## tetragonal LaC2 in I4/mmm, (110) surface, 8.3 Å film
GGA-PBEsol results
mean nearest-neighbour (NN) spacing: 1.738 Å
vertical distance between the film's topmost and bottommost nuclei: 5.598 Å
minimum nearest-neighbour distance: 1.287 Å

## PdAu in P4/nmm, No. 129, (110) facet, 8.1 Å thick film
EAM (force field) results
E_surf: 1.3 J/m^2

## L12 TaCo3 in Pm-3m, (111) surface, 10.5 Å film
GGA-PBEsol results
work function φ: 5.0 eV

## Au (gold), slab model of the (111) surface, t ≈ 9 Å, outermost Au atoms replaced with Mo
revPBE results
magnetic moment per atom: 0.0 μB/atom